Simulation summary

Q: What does HSE06 hybrid DFT give for Ge in No. 139?
A: The calculated bandgap is 0.00 eV.

Task: estimate the r²SCAN+rVV10 result for CdAlAsO in Pca21.
Answer: calculated bandgap 0.77 eV

Task: estimate the DD-r²SCANH result for CdHgS4Zn2 in No. 160 (-1.5% uniaxial strain along [11-20]).
Answer: calculated bandgap 1.96 eV

Task: estimate the HSE06 hybrid DFT result for AlCOSc in No. 186.
Answer: calculated bandgap 2.17 eV